DFT results

We ran DFT (PBEsol) on ScZnAl2 (space group P4/mmm) and found that its total magnetic moment per atom is 0.00 μB per atom.
When BaSi6 (space group Cmcm) is calculated with r2SCAN meta-GGA, the total magnetic moment per atom is 0.00 μB per atom.
We ran r2SCAN meta-GGA on Rb2NaBiF6 (space group Fm-3m) and found that its ρ is 4.73 g/cc, its ΔE vs. competing phases is 16 meV atom⁻¹ and its cohesive energy (E_coh) is 3.85 eV/atom.
We ran r2SCAN+rVV10 on Bi2InSe4Cl (space group R3m) and found that its ρ is 6.52 g/cc, its ΔE vs. competing phases is 15 meV atom⁻¹ and its cohesive energy (E_coh) is 3.13 eV/atom.
When LiMgAg2 (space group Fm-3m) is calculated with r2SCAN meta-GGA, the enthalpy of formation is -0.18 eV/atom.
When Ba2PdO3 (space group Immm) is calculated with r2SCAN meta-GGA, the calculated Kane energy at the minimum direct band gap is 0.00 eV and the calculated absorption onset relative to the band gap is 1.59 eV.
We ran r2SCAN, from the optical spectrum on Ba5Cu42P10 (space group P4/mmm) (wavelength: 800, thickness: 10) and found that its conduction-electron plasma energy is 4.84 eV.
We ran a learned potential, at 300 K with vibrations, on a structure that the potential relaxed and DFT didn't on LuNiCd2 (space group Cmcm) and found that its MLIP atomic volume at 300 K with phonon contributions is 19.40 Å³ per atom.